Simulation summary

crystal & space group & system & theory & remark & result \\
\hline
BaSiF$_{6}$ & R$\bar{3}$m & +3% uniaxial strain along [0001], other dimensions held & DFT (PBEsol) & - & min. optical phonon freq. at Γ (imag. as negative) 32.63 cm^-1 \\
ZnGa$_{4}$As$_{4}$S & R3m & - & DFT (PBEsol) & without LO-TO splitting & maximum zone-center phonon frequency (no LO-TO splitting) 337 cm^-1 \\
V$_{2}$Sn & I4/mmm & +2% biaxial strain in the (100) plane & WC & - & near-Fermi-level density of states (DOS, window half-width ≈ 0.2 eV) 0.675 states/eV per atom; ⟨v$_{F}$⟩ 3.234 10⁵ m/s \\
Ti$_{4}$InC$_{2}$Se & P$\bar{6}$m2 & - & HSE12 & - & calculated band-gap energy 0.00 eV \\
Hf$_{3}$TiSe$_{5}$Te$_{3}$ & P3m1 & - & rVV10 & - & K$_{0}$ 33 GPa \\
TiTa3V2N6 & R32 & on the lattice of TiTa3Nb2N6 & r²SCAN+SOC & - & near-Fermi-level density of states (DOS, window half-width ≈ 0.4 eV) 0.365 states/eV per atom \\
FrCsPb2F6 & Fm-3m & -0.8% biaxial strain in the (111) plane & r2SCAN meta-GGA & without LO-TO splitting & maximum zone-center phonon frequency (no LO-TO splitting) 430 cm^-1 \\
Sr$_{2}$CaSnTe$_{4}$ & P2/m & - & PET-OMat-S (machine-learned potential) & without LO-TO splitting & maximum zone-center phonon frequency (no LO-TO splitting) 170 cm^-1 \\
MgLa$_{3}$N & Pm$\bar{3}$m & - & HSE06 hybrid DFT & - & longitudinal sound velocity v$_{l}$ (polycrystalline) 4.424 km/s; polycrystalline transverse sound velocity 2.585 km/s; elastic Debye temperature θ$_{D}$ 281.6 K \\
AgS$_{2}$ & Pa$\bar{3}$ & - & r2SCAN meta-GGA & - & near-Fermi-level density of states (DOS, window half-width ≈ 0.4 eV) 0.457 states/eV per atom; arithmetic mean of the Voigt and Reuss shear moduli 19.07 GPa; VRH-averaged elastic modulus E 52.15 GPa; c$_{11}$ 86.37 GPa; c$_{12}$ 55.26 GPa; c$_{44}$ 21.85 GPa \\
Zn$_{2}$SnGeN$_{4}$ & Pc & - & HSE06 hybrid DFT & - & enthalpy of formation -0.11 eV per atom \\
Sc2S & I4/mmm & - & HSE06 hybrid DFT & without LO-TO splitting & maximum zone-center phonon frequency (no LO-TO splitting) 315 cm^-1 \\
Hf2N2Se & Immm & - & WC & - & reciprocal of the direction-averaged inverse hole effective mass 0.357 m₀ \\
WFe$_{2}$Ni & P4/mmm & at 7.5 GPa & DFT (PBEsol) & without LO-TO splitting & maximum zone-center phonon frequency (no LO-TO splitting) 302 cm^-1 \\
AlScN$_{2}$ & C2/m & +3% biaxial strain in the (100) plane & DFT (PBEsol) & - & strain energy per atom 28.10 meV atom⁻¹; average in-plane stress (tensile positive) 14.43 GPa \\
MgCN$_{2}$ & R$\bar{3}$m & - & MACE-MPA-0 (machine-learned potential) & - & mean atomic volume 11.5 Å³ per atom \\
K$_{2}$Tl$_{2}$Se$_{3}$S & Fmm2 & - & RPA@r²SCAN & - & formation energy referenced to the I4/mcm phases of KTlSe$_{2}$ and KTlS$_{2}$ 7.665 meV atom⁻¹ \\
TiAlC & P4/nmm & - & r2SCAN meta-GGA & - & mean atomic volume 12.2 Å³ per atom \\
Li3Lu3Zn2Ag & P-62m & - & r²SCAN+SOC & - & mean atomic volume 20.2 Å³ per atom \\
Cu$_{2}$GaFeTe$_{4}$ & I$\bar{4}$ & - & r2SCAN meta-GGA & - & total magnetic moment per atom 0.48 μB/atom \\
Lu$_{2}$HfO$_{5}$ & C2/c & on the lattice of Lu2TiO5 & HSE06 hybrid DFT & - & min. optical phonon freq. at Γ (imag. as negative) 66.72 cm^-1 \\
Fr$_{3}$YF$_{6}$ & I4/m & - & DFT (PBEsol) & - & CBM effective mass 0.40 m₀ \\
Ga$_{5}$N$_{2}$As$_{3}$ & Imm2 & - & r2SCAN meta-GGA & - & min. optical phonon freq. at Γ (imag. as negative) 72.87 cm^-1 \\
SbNS & P2$_{1}$/c & - & rVV10 & - & enthalpy of formation -0.14 eV per atom \\